Simulation summary

Compound; Space group; Method; Lattice constant a [Å]; Lattice constant b [Å]; Lattice constant c [Å]
MoW3GeSi7; Cm, No. 8; PBEsol; 12.45; 3.214; 8.493